Calculated properties

bond-switching model of amorphous SiO2 at normal density, one He atom, in the ring of 9 Si and 9 O forming one cell's limiting constriction, whose centre lies 2.1 Å from the nearest atom of the undistorted network, shortest contact 2.32 Å for He···O | r2SCAN on r2SCAN+rVV10 geometries (remark: the same calculation in r2SCAN+rVV10 missed its lab check on average over such films; the glass is a bond-switching model) | E_TS − E_gas for permeation (TS: highest point of the easiest path through the glass, gas: free-gas reference state) 0.30 eV | diffusion activation energy E_D (maximum along the most favourable pathway through the glass, measured from the most stable site) 0.31 eV